Formula, Symmetry, System, Method, Remark, Result, experimental value
Fe2Pt3Ni3, P4mm, -, GGA-PBE, -, density of electronic states g(E) within roughly 0.2 eV on either side of the Fermi level 0.837 states/eV per atom; spin polarization around the Fermi energy -53.75 %; largest atomic spin magnetic moment 3.057 Bohr magnetons, -
TlCu2Te2, "I4/mmm, #139", -, GGA-PBEsol, -, density of electronic states g(E) within roughly 0.2 eV on either side of the Fermi level 0.322 states/eV per atom; Drude plasma energy ħω_p averaged over directions 3.690 eV; basal-plane Drude plasma energy ħω_p 4.242 eV; Drude ħω_p (c-axis component) 2.203 eV; mean ρ0 × λ over crystal directions 23.13 10⁻¹⁶ Ω m²; in-plane ρ0 × λ (⊥ c) 17.41 10⁻¹⁶ Ω m², -
HfZrTi2Si4, Pmmm, -, rSCAN, -, density of electronic states g(E) within roughly 0.2 eV on either side of the Fermi level 0.521 states/eV per atom, -
Cu3Ni, "P-6m2, #187", -, r²SCAN, -, density of electronic states g(E) within roughly 0.2 eV on either side of the Fermi level 0.476 states/eV per atom; average band velocity magnitude at EF 5.853 10⁵ m/s, -
PtBeSe3, "Cmcm, #63", at 4 GPa, revPBE, -, density of electronic states g(E) within roughly 0.2 eV on either side of the Fermi level 0.249 states/eV per atom, -
WN, "P63mc, #186", +1.2% biaxial strain in the (10-10) plane, GGA-PBE, -, density of electronic states g(E) within roughly 0.2 eV on either side of the Fermi level 0.654 states/eV per atom; average band velocity magnitude at EF 4.073 10⁵ m/s, -
MnFePtNi, Cmmm, at 1.5 GPa, DFT-LDA, doubtful, density of electronic states g(E) within roughly 0.2 eV on either side of the Fermi level 1.288 states/eV per atom, -
In2NP, R-3m, -, DFT-LDA, -, density of electronic states g(E) within roughly 0.2 eV on either side of the Fermi level 0.283 states/eV per atom; average band velocity magnitude at EF 7.188 10⁵ m/s, -
Ti4B3C, Pm, -, GGA-PBE, -, density of electronic states g(E) within roughly 0.2 eV on either side of the Fermi level 0.468 states/eV per atom, -
B1 HfC, -, -2.4% biaxial strain in the (001) plane, r²SCAN, -, density of electronic states g(E) within roughly 0.2 eV on either side of the Fermi level 0.130 states/eV per atom, -
Al4Cu3, "C2/m, #12", -, GGA-PBEsol, -, density of electronic states g(E) within roughly 0.2 eV on either side of the Fermi level 0.353 states/eV per atom, -
HfWZr2Se8, -, atomically thin sheet, DFT-LDA, "doubtful: the average over energy may be far from the value at the Fermi level itself, and can even change the other way", density of electronic states g(E) within roughly 0.2 eV on either side of the Fermi level 0.533 states/eV per atom, -
MnP-type FeAs, "Pnma, #62", "+2.4% biaxial strain in the (010) plane, other dimensions held", GGA-PBE, doubtful, density of electronic states g(E) within roughly 0.2 eV on either side of the Fermi level 0.255 states/eV per atom; total energy per atom referenced to zero strain 14.92 meV per atom, -
Ru, "Fm-3m, #225", -, GGA-PBEsol, -, density of electronic states g(E) within roughly 0.2 eV on either side of the Fermi level 1.056 states/eV per atom; average band velocity magnitude at EF 6.922 10⁵ m/s; Voigt–Reuss–Hill shear modulus 200.6 GPa; E_Hill 502.4 GPa; elastic modulus C11 514.9 GPa; elastic modulus C12 248.8 GPa, "Ru (P63/mmc): Young's modulus 414 GPa (static); Ru (hcp, P63/mmc): shear modulus 173 GPa"
rock-salt TiN, Fm-3m, -, PW91+SOC, -, density of electronic states g(E) within roughly 0.2 eV on either side of the Fermi level 0.427 states/eV per atom; average band velocity magnitude at EF 6.961 10⁵ m/s, -
PtNiAsI, "P3m1, #156", at 8 GPa, RPBE, -, density of electronic states g(E) within roughly 0.2 eV on either side of the Fermi level 0.465 states/eV per atom; average band velocity magnitude at EF 4.358 10⁵ m/s, -